[WC] Pb4CdTe5 (I4/mmm) (remark: doubtful: it includes the strain energy of another functional's geometry): ΔHf = -0.3 eV per atom